Computed values

r2SCAN+rVV10 run on bare, unpassivated amorphous Al2O3, surface Al atom (bonded to 4 O, and to Cl of the adsorbate; 1.0 Å below the adsorbate-free surface's top heavy atom) beside intact adsorbed ZrCl4, areal coverage of 0.90 per square nanometer (remark: one small patch, and a learned potential made the glass; at best metastable, as a reacted form is lower) finished: shortest bond length Al-O = 1.76 Å, longest bond length Al-O = 1.98 Å, bond length Al-Cl (to the adsorbate) = 2.33 Å